c-silicon, Co_Si center, neutral, 1 unpaired electron / r2SCAN meta-GGA (remark: rough, as its electronic state depends on the k-points) / distance from Co to Si (the 3 nearest Si): 2.25 Å / stretching force constant between Co and Si (the 3 nearest Si): 7.5 eV/Å² / distance from Co to Si (the 4th nearest Si): 2.25 Å / stretching force constant between Co and Si (the 4th nearest Si): 8.0 eV/Å²